DFT results

Q: What does DFT-PBEsol give for Cd1 N2 Si1 (space group I-42d, no. 122) (under an applied pressure of 10 GPa) (remark: without LO-TO splitting)?
A: The top optical phonon is 950 cm-1.

Q: What does PET-OMat-S (machine-learned potential) give for Au1 Bi1 S2 (space group R-3m, no. 166) (biaxially strained by -1.5% in the (0001) plane) (remark: without LO-TO splitting)?
A: The top optical phonon is 376 cm-1.

Q: What does PET-MAD-S 1.6 (machine-learned potential) give for Cd4 S1 Se1 Te2 (space group R3m, no. 160) (biaxially strained by +1% in the (0001) plane) (remark: without LO-TO splitting)?
A: The top optical phonon is 263 cm-1.

Q: What does DFT (r2SCAN) give for C1 Ti2 (space group P-3m1, no. 164) (remark: without LO-TO splitting)?
A: The top optical phonon is 619 cm-1.

Q: What does BEEF-vdW give for L12 Pt<sub>3</sub>Sn (remark: without LO-TO splitting)?
A: The top optical phonon is 159 cm-1.

Q: What does DFT (r2SCAN) give for H2 Lu2 S1 Se1 (space group P-3m1, no. 164) (remark: without LO-TO splitting)?
A: The top optical phonon is 1201 cm-1.

Task: estimate the r2SCAN+D4 result for F1 Na3 Te1 (space group Pm-3m, no. 221) (uniaxial strain ∥ [111]: +3.6%) (remark: without LO-TO splitting).
Answer: top optical phonon 234 cm-1

Q: What does rVV10 give for Cu1 I6 Sr2 (space group C2/m, no. 12) (remark: without LO-TO splitting)?
A: The top optical phonon is 205 cm-1.